{"formula": "Rb₃Y₂PaS₆", "sg": "C2/m, monoclinic", "xc": "r²SCAN+rVV10", "rubidium 4p occupation number per atom": 6.0, "band center ε_4p − EF of occupied Rb states [eV]": -12.93, "yttrium 4d occupation number per atom": 1.8, "protactinium 6d occupation number per atom": 2.4, "protactinium 5f occupation number per atom": 1.8, "band center ε_5f − EF of occupied Pa states [eV]": -1.72}